First-principles data

1. intermetallic HfZn2Al in P4/mmm: DFT (r2SCAN) net moment 0.00 μB per atom
2. lanthanum tin germanide LaSnGe in Cmcm: r2SCAN+rVV10 net moment 0.00 μB per atom
3. intermetallic CaPdCd2 in Pnma: DFT (r2SCAN) net moment 0.00 μB per atom
4. barium bismuth indium sulfide Ba2BiInS5 in Cmc2_1: hybrid DFT (HSE06) net moment 0.00 μB per atom
5. palladium tin antimonide Pd3Sn2Sb in Cmcm: DFT (r2SCAN) net moment 0.00 μB per atom
6. Mo2O11P2 in Pnma: r2SCAN+U net moment 0.00 μB per atom
7. Tb7MnI12 in R-3: DFT (r2SCAN) (remark: 4f moments left out) net moment 0.00 μB per atom
8. F10HgO2Te2 in C2/c: r2SCAN+rVV10 net moment 0.00 μB per atom
9. strontium bismuth telluride SrBi2Te4 in R-3m: rev-vdW-DF2 net moment 0.00 μB per atom
10. barium superoxide in C2/c: DFT (r2SCAN) (remark: the magnetic order is undecided) net moment 0.40 μB per atom
11. yttrium fluoride in Pm-3m: DFT (r2SCAN) net moment 0.00 μB per atom
12. dysprosium aluminum germanide DyAlGe in Cmcm: DFT (r2SCAN) (remark: 4f moments left out) net moment 0.00 μB per atom